Calculations on wurtzite AlN with Y on 25% of the cation sites, with the dopants confined to every second basal plane (stress-free, Al36Y12N48 cell) with HSE06 on r²SCAN+rVV10 geometries (remark: this method missed its lab check) yield a calculated band-gap energy (counting any defect levels) of 3.8 eV. With HSE06 on r²SCAN+rVV10 geometries, we obtain for layered hexagonal (held flat) GaN with Mg on 25% of the cation sites and Mo on 8.33% of the cation sites (stress-free, one quasi-random Ga32Mg12Mo4N48 cell) (remark: this method missed its lab check; an electronic state is unsure; a structure has almost no gap, so the k-mesh may be too coarse) a calculated band-gap energy (counting any defect levels) of 0.5 eV. With HSE06 on r²SCAN+rVV10 geometries, we obtain for polar o-HfO2 with 12.5% of the cations replaced by Sc and 3.12% of the O sites left vacant as compensation ((111) epitaxial film, biaxial strain of +2%, alloy modelled by one Hf28Sc4O62 SQS, spatially uniform switching by oxygen transit through the metal planes, via Pbcm) a calculated band-gap energy (at the transition state) of 5.2 eV. With HSE06 on r²SCAN+rVV10 geometries, we obtain for rock salt AlN with Ca on 8.33% of the cation sites and Sn on 8.33% of the cation sites (stress-free, one quasi-random Al40Ca4Sn4N48 cell) (remark: this method missed its lab check) a calculated band-gap energy (counting any defect levels) of 4.5 eV. Calculations on polar o-Hf0.5Zr0.5O2 with 3.12% of the cations replaced by Sr and 1.56% of the O sites left vacant as compensation (uniform switching through the tetragonal structure, (111) film, ε_biax = +1%, one quasirandom Zr16Hf15SrO63 cell) with HSE06 on r²SCAN+rVV10 geometries yield a calculated band-gap energy (at the transition state) of 5.5 eV. With r²SCAN+rVV10, we obtain for polar o-HfO2 with 6.25% of the cations replaced by Nd and 1.56% of the O sites left vacant as compensation ((001) film, 0% biaxial strain, one Hf30Nd2O63 SQS) (remark: not checked against measurements; 4f levels left out) a calculated band-gap energy (counting any defect levels) of 3.9 eV. Calculations on polar orthorhombic HfO2 (space group 29) with a cation-site Ti fraction of 6.25% ((111) film, -2% biaxial strain, Hf30Ti2O64 SQS cell, homogeneous polarization switching with polar and spacer layers interchanged) with HSE06 on r²SCAN+rVV10 geometries yield a calculated band-gap energy (at the transition state) of 5.0 eV. Calculations on polar o-HfO2 with 6.25% of the cations replaced by Gd and 1.56% of the O sites left vacant as compensation (lattice-matched to the polar phase's (001) plane under -1% biaxial strain, own minimum-energy orientation, cation disorder from a single Hf30Gd2O63 SQS) with r²SCAN+rVV10 (remark: not checked against measurements; 4f levels left out) yield a calculated band-gap energy (counting any defect levels) of 3.8 eV. Calculations on barium and tantalum co-doped o-HfO2 (Pbcn), dopant contents 3.12% Ba and 6.25% Ta of cation sites (fully relaxed, single Hf29Ta2BaO64 SQS) with r²SCAN+rVV10 (remark: not checked against measurements) yield a calculated band-gap energy (counting any defect levels) of 4.5 eV. Calculations on w-AlN with 6.25% Zr and 2.08% compensating vacancies on the cation sublattice (-3% biaxially strained (0001) film, disorder represented by a single Al44Zr3N48 SQS, concerted polarization flip through the flat-layered hexagonal structure) with HSE06 on r²SCAN+rVV10 geometries yield a calculated band-gap energy (at the transition state) of 3.7 eV. Calculations on polar o-Hf0.5Zr0.5O2 with 6.25% of the cations replaced by Sr and 3.12% of the O sites left vacant as compensation (lattice-matched to the polar phase's (111) plane under 0% biaxial strain, own minimum-energy orientation, cation disorder from a single Hf15Zr15Sr2O62 SQS) with HSE06 on r²SCAN+rVV10 geometries (remark: not checked against measurements) yield a calculated band-gap energy (counting any defect levels) of 5.1 eV.